Computed values

Crystal; Space group; Functional; Bulk modulus B [GPa]
zirconium(IV) telluride; P2_1/m; DFT (r2SCAN); 51